RPBE//rev-vdW-DF2 run on Al(C2H5)F adsorbed on the Al-terminated (110) surface of γ-TiAl (remark: the same calculation in rev-vdW-DF2 missed its lab check) finished: formation energy taking Al(s), CH4(g), HF(g) and H2(g) as the reference states = -0.57 eV
RPBE ΔSCF on r2SCAN+rVV10 geometries run on bare (100) face of TiN, surface Ti atom (bonded to 5 N, and to N of the adsorbate; 0.1 Å below the adsorbate-free surface's top heavy atom) beside reacted N2O (split into N2 (on Ti) and O (on Ti)), adsorbate coverage of 0.86 per nm² (remark: its lab check passed, but had no case like this; other products may be lower) finished: XPS chemical shift of Ti 2p3/2 from the substrate component = -0.02 eV
HSE06 at r2SCAN's lattice run on wurtzite aluminium nitride, complex of H in an interstitial position and H in an interstitial position, charge 0, C3v symmetry, local vibrational mode: the highest of 3, mainly a stretch of H-H finished: harm. freq. = 4326 1/cm
r2SCAN+rVV10 run on Pca2₁ Hf0.5Zr0.5O2 with 6.25% Ce on the cation sites, (111) film with ε_xx = ε_yy = +2% in the film plane, one quasirandom Hf15Zr15Ce2O64 supercell, monodomain, index 1 for the long axis, index 3 for the polarization direction relative to fluorite finished: clamped-ion piezoelectric coefficient e33 = 0.62 C m⁻², internal-strain term of e33 = -2.15 C m⁻², clamped-ion component C33 of the elastic tensor = 412 GPa